Calculated properties

ThRu2 (Fd-3m)
functional: r2SCAN meta-GGA
remark: the magnetic order is undecided
net moment: 0.04 μB per atom

La3AlO6 (Cmc21, no. 36)
functional: r2SCAN meta-GGA
net moment: 0.00 μB per atom

MgZr3Zn4 (I4/mmm, no. 139)
functional: r2SCAN meta-GGA
net moment: 0.00 μB per atom

Ta4NiGa (P4/mcc, no. 124)
functional: r2SCAN meta-GGA
net moment: 0.00 μB per atom